* In<sub>0.1875</sub>Al<sub>0.8125</sub>As<sub>0.875</sub>Sb<sub>0.125</sub>/In<sub>0.375</sub>Al<sub>0.5625</sub>Ga<sub>0.0625</sub>As heterojunction (substrate: InP(001)): HSE06 + SOC conduction band lineup (In<sub>0.375</sub>Al<sub>0.5625</sub>Ga<sub>0.0625</sub>As measured from In<sub>0.1875</sub>Al<sub>0.8125</sub>As<sub>0.875</sub>Sb<sub>0.125</sub>) -0.240 eV, valence band lineup (In<sub>0.1875</sub>Al<sub>0.8125</sub>As<sub>0.875</sub>Sb<sub>0.125</sub> measured from In<sub>0.375</sub>Al<sub>0.5625</sub>Ga<sub>0.0625</sub>As) 0.043 eV, calculated energy gap of In<sub>0.1875</sub>Al<sub>0.8125</sub>As<sub>0.875</sub>Sb<sub>0.125</sub> 1.677 eV, calculated energy gap of In<sub>0.375</sub>Al<sub>0.5625</sub>Ga<sub>0.0625</sub>As 1.480 eV
* In0.875Al0.125As/InP on InP(001): HSE06 + SOC conduction band lineup (InP measured from In<sub>0.875</sub>Al<sub>0.125</sub>As) 0.295 eV, valence band lineup (In<sub>0.875</sub>Al<sub>0.125</sub>As measured from InP) 0.490 eV, calculated energy gap of In<sub>0.875</sub>Al<sub>0.125</sub>As 0.600 eV, calculated energy gap of InP 1.384 eV